Computed values

- Pd4Al3Si in #146: r²SCAN ε_1 at 633 nm 7.4, ε_2 at 633 nm 20
- Cs2PuI5Cl in #107: r2SCAN+rVV10 minimum plutonium–chlorine bond distance d_min 2.57 Å, minimum plutonium–iodine bond distance d_min 2.98 Å, minimum cesium–iodine bond distance d_min 4.07 Å